crystal; system; functional; separation between the copper atom and each of its 4 nearest silicon atoms [Å]; longitudinal force constant ΦL(Cu–Si) for the 4 Si atoms nearest to Cu [eV/Å²]
4H-carborundum; Cu at the C position (Cu_C), 4H polytype, quasi-cubic (k) C site, neutral, 3 unpaired electrons; DFT-r2SCAN; 2.11; 12.9